Ba2InSbSe5 (Cmc21), self-trapped hole | r2SCAN+rVV10 (remark: By its imaginary polar vibration the perfect crystal would distort at 0 K, and these numbers are for the undistorted form; no self-trapped carrier was found) | self-trapping energy: 0.00 eV
PrOBr (P4/nmm, no. 129), self-localized electron | r2SCAN+rVV10 (remark: no self-trapped carrier was found) | self-trapping energy: 0.00 eV
NaPO3NH3 (P63), self-trapped electron | r²SCAN (remark: no self-trapped carrier was found) | self-trapping energy: 0.00 eV
rhombohedral AlF3, hole self-trapping | r²SCAN | self-trapping energy: 1.62 eV | trap level above the valence band edge: 4.06 eV | lattice deformation energy: 2.44 eV | barrier height for site-to-site hopping: 0.11 eV
filled skutterudite CeFe4P12 (Im-3, no. 204), hole self-trapping | r²SCAN (remark: no self-trapped carrier was found) | self-trapping energy: 0.00 eV
Cu2MgSnSe4 (I-4), self-trapped electron | r²SCAN (remark: no self-trapped carrier was found) | self-trapping energy: 0.00 eV
Pr2O2Te (I4/mmm, no. 139), self-localized electron | r²SCAN (remark: no self-trapped carrier was found) | self-trapping energy: 0.00 eV
ordered Mg0.75Hg0.25S (P-43m, no. 215), self-localized electron | r²SCAN (remark: no self-trapped carrier was found) | self-trapping energy: 0.00 eV
TlLuTe2 (R-3m, no. 166), self-localized electron | r2SCAN+rVV10 (remark: no self-trapped carrier was found) | self-trapping energy: 0.00 eV
Th2S5 (Pbcn), self-trapped hole | r²SCAN (remark: no self-trapped carrier was found) | self-trapping energy: 0.00 eV
wurtzite InAs (P63mc, no. 186), self-localized electron | r2SCAN+rVV10 (remark: no self-trapped carrier was found) | self-trapping energy: 0.00 eV
SrZr(PO4)2 (P-1), self-trapped electron | r²SCAN | self-trapping energy: 0.94 eV | trap level below the conduction band edge: 2.04 eV | lattice deformation energy: 1.10 eV | barrier height for site-to-site hopping: 0.36 eV
YSc5N6 (C2/m, no. 12), hole self-trapping | r²SCAN (remark: no self-trapped carrier was found) | self-trapping energy: 0.00 eV
Tl2(IO3)3 (P-1), self-trapped electron | r²SCAN | self-trapping energy: 0.70 eV | trap level below the conduction band edge: 1.59 eV | lattice deformation energy: 0.89 eV
AgTaO3 (R-3c, no. 167), self-localized electron | r²SCAN (remark: no self-trapped carrier was found) | self-trapping energy: 0.00 eV
pretulite (ScPO4), hole self-trapping | r²SCAN | self-trapping energy: 0.40 eV | trap level above the valence band edge: 1.37 eV | lattice deformation energy: 0.97 eV | barrier height for site-to-site hopping: 0.13 eV
BaMgO2 (Cmcm), self-trapped hole | r²SCAN | self-trapping energy: 0.39 eV | trap level above the valence band edge: 1.17 eV | lattice deformation energy: 0.78 eV
Sr3BN3 (P4/mmm, no. 123), self-localized electron | r²SCAN (remark: no self-trapped carrier was found) | self-trapping energy: 0.00 eV
Na4PbO4 (P-1, no. 2), hole self-trapping | r²SCAN | self-trapping energy: 0.72 eV | trap level above the valence band edge: 1.77 eV | lattice deformation energy: 1.05 eV
ordered Mg0.5Zn0.5S (P-4m2, no. 115), self-localized electron | r²SCAN (remark: no self-trapped carrier was found) | self-trapping energy: 0.00 eV
Y3Ga5O12 garnet, self-localized electron | r²SCAN (remark: no self-trapped carrier was found) | self-trapping energy: 0.00 eV
wurtzite ZnS (P63mc), self-trapped hole | r²SCAN (remark: no self-trapped carrier was found) | self-trapping energy: 0.00 eV
Ba(AsF6)F (P-1, no. 2), hole self-trapping | r²SCAN | self-trapping energy: 1.82 eV | trap level above the valence band edge: 4.50 eV | lattice deformation energy: 2.68 eV
Bi(BF4)3 (P63/m, no. 176), self-localized electron | r²SCAN | self-trapping energy: 2.22 eV | trap level below the conduction band edge: 4.55 eV | lattice deformation energy: 2.33 eV
alpha-Ga4GeO8, hole self-trapping | r²SCAN | self-trapping energy: 0.68 eV | trap level above the valence band edge: 1.83 eV | lattice deformation energy: 1.15 eV | barrier height for site-to-site hopping: 0.12 eV
AgZnPO4 (P21/c, no. 14), hole self-trapping | r²SCAN | self-trapping energy: 0.69 eV | trap level above the valence band edge: 1.67 eV | lattice deformation energy: 0.98 eV | barrier height for site-to-site hopping: 0.20 eV
rock-salt CdS (Fm-3m, no. 225), self-localized electron | r²SCAN (remark: no self-trapped carrier was found) | self-trapping energy: 0.00 eV
tetrabasic lead sulfate (Pb5O4(SO4)), self-localized electron | r²SCAN | self-trapping energy: 0.16 eV | trap level below the conduction band edge: 0.98 eV | lattice deformation energy: 0.82 eV
C6H6N4O3Pb (P-1, no. 2), hole self-trapping | r2SCAN+rVV10 | self-trapping energy: 0.55 eV | trap level above the valence band edge: 1.35 eV | lattice deformation energy: 0.80 eV | barrier height for site-to-site hopping: 0.21 eV
wurtzite-stannite Cu2CdSiS4, hole self-trapping | r²SCAN (remark: no self-trapped carrier was found) | self-trapping energy: 0.00 eV
CaMg3GeN4 (Cm, no. 8), hole self-trapping | r²SCAN | self-trapping energy: 0.24 eV | trap level above the valence band edge: 0.96 eV | lattice deformation energy: 0.72 eV
NdEr3S6 (P21/m, no. 11), self-localized electron | r²SCAN (remark: no self-trapped carrier was found) | self-trapping energy: 0.00 eV